According to HSE, an O vacancy near the interface of HfSiO4 on Si(001) (0.7 Å into the amorphous HfSiO4 from interface 2, the lower (001) face of Si against HfSiO4, at a site bonded to 2 Hf + 1 Si) (remark: one site in one model; not converged with the cell's size; a lower structure may be missing; this method missed its lab check) has a thermodynamic transition level ε(+2/0) relative to the Si valence band maximum of 0.01 eV, a trap depth below the Si conduction band, +2/0 transition of 1.11 eV, a Fermi level above the amorphous HfSiO4 VBM at which charge states +2 and 0 have equal formation energy of 3.33 eV and a CTL (+2/0) depth below the a-HfSiO4 CBM of 2.57 eV.